According to r2SCAN meta-GGA, CsTlGeF6 in P312 has a Ge 4s PDOS per atom integrated over occupied states of 0.5, a germanium 4s band centre (filled states only, valence band top at zero) of -7.44 eV, a Ge 4p PDOS per atom integrated over occupied states of 0.7, a germanium 4p band centre (filled states only, valence band top at zero) of -4.51 eV, a F 2p PDOS per atom integrated over occupied states of 5.6 and a fluorine 2p band centre (filled states only, valence band top at zero) of -2.60 eV.
According to r²SCAN+rVV10, C3H2KN5O5 in P2_1/c has a N 2p PDOS per atom integrated over occupied states of 2.9, a nitrogen 2p band centre (filled states only, valence band top at zero) of -5.58 eV, a H 1s PDOS per atom integrated over occupied states of 0.5 and a hydrogen 1s band centre (filled states only, valence band top at zero) of -8.10 eV.
At the r2SCAN meta-GGA level, Mg6Sn2N in Fm-3m shows a Sn 5s PDOS per atom integrated over occupied states of 1.8, a DOS-weighted average of E − EF over occupied Sn 5s states of -7.36 eV, a Sn 5p PDOS per atom integrated over occupied states of 4.3, a DOS-weighted average of E − EF over occupied Sn 5p states of -2.31 eV, a N 2p PDOS per atom integrated over occupied states of 5.0 and a DOS-weighted average of E − EF over occupied N 2p states of -3.75 eV.
According to r2SCAN meta-GGA, Ca2Pt3CuAs4 in P-4m2 has an As 4p PDOS per atom integrated over occupied states of 3.8 and a DOS-weighted average of E − EF over occupied As 4p states of -4.21 eV.